{"compound": "second transition state in the aqueous cleavage of the Si-O bond of Si(CF3)(OH)2-OSiH3 (a cluster model of a low-k film or a silane's monolayer) by water (helped by H3PO4)", "system": "3 further explicit waters, etchant at 1 mol/L, associative path; at this point: 2 H transfers", "method": "B3LYP-D4/C-PCM", "Si-O distance (bond to the leaving group) [Å]": 1.652, "magnitude of the imaginary frequency [cm-1]": 442}
{"compound": "H2* → 2 H* on ethylbenzene-precovered Mo(321) (1.8 PhEt nm⁻²)", "system": "1.67 nm² cell, PhEt: ethylbenzene", "method": "r2SCAN+rVV10//rev-vdW-DF2", "remark": "the same calculation in rev-vdW-DF2 missed its lab check on clean surfaces' barriers", "reverse activation barrier from the separately adsorbed products [eV]": 1.31, "energy of the transition state relative to the gas-phase reactant [eV]": -0.43}